First-principles data

Calculations on the transition state for diffusion of B into the Si-terminated tetragonal WSi2(112) surface (1.2 B atoms/nm², between its most stable site on the surface and that up to 2.15 Å deep) with rev-vdW-DF2 yield a B vibrational frequency (lower of two transverse modes, frozen lattice) of 187 cm^-1 and a ν_⊥(B) (higher of two modes perpendicular to the path, fixed host) of 661 cm^-1.